PET-OMat-S (machine-learned potential) gives CuAgB2S2Se2 (C2) (+0.8% biaxial strain in the (010) plane) an elastic strain energy of 0.614 meV per atom and a mean biaxial stress (tension positive) of 0.753 GPa.
PET-OMat-S+D3(BJ) (machine-learned potential) gives W2MoS6 (#8) (+2.4% biaxial strain in the (001) plane) an elastic strain energy of 8.158 meV per atom and a mean biaxial stress (tension positive) of 2.913 GPa.
HISS predicts that SbSO (I4/mmm) (-1% uniaxial strain along [110]) has an elastic strain energy of 1.218 meV per atom and a uniaxial stress σ (positive in tension) of -2.292 GPa.
PBEsol gives antiperovskite Sr3NSb (Pm-3m) (-1% biaxial strain in the (001) plane) an elastic strain energy of 2.261 meV per atom and a mean biaxial stress (tension positive) of -1.309 GPa.
PBEsol predicts that AlAs (#136) (-3.6% uniaxial strain along [110], other dimensions held) has an elastic strain energy of 9.347 meV per atom and a uniaxial stress σ (positive in tension) of -3.445 GPa.
rev-vdW-DF2 predicts that SiAsS (#2) (+2.4% uniaxial strain along [100]) has an elastic strain energy of 0.956 meV per atom and a uniaxial stress σ (positive in tension) of 0.534 GPa.
r2SCAN gives CsAgMgTe2 (I-4m2) (+1.5% uniaxial strain along [100]) an elastic strain energy of 1.023 meV per atom and a uniaxial stress σ (positive in tension) of 0.640 GPa.
PET-OMAD-S (machine-learned potential) predicts that Al3GaP2As2 (#38) (+1.6% uniaxial strain along [100]) has an elastic strain energy of 1.776 meV per atom and a uniaxial stress σ (positive in tension) of 1.636 GPa.